First-principles data

[DFT-r2SCAN] amorphous In-Ga-Zn oxide (In:Ga:Zn = 5:1:6), In atom (bonded to 5 O at 2.03 to 2.32 Å), defect-free, quenched sample 2 (remark: such values missed their lab check, which had only other elements; a learned potential made the glass): ¹¹⁵In quadrupolar coupling constant C_Q = -247 MHz, EFG asymmetry parameter η = 0.49
[transition-state theory on rev-vdW-DF2//r2SCAN+rVV10] hydroxylated monoclinic ZrO2(-111), with 4.5 bridging OH per nm², carrying the product of O-H* + RuO4 → O-RuO3(OH)*, reaction RuO3(OH)* + H2 → RuHO3* + H2O, 1.33 nm² surface unit cell, gas-phase pressure of 10 Pa (remark: not checked against measurements; with estimated vibrations): decadic logarithm of the rate coefficient in s⁻¹ for reaction out of the adsorbed state at 250 °C = 1.4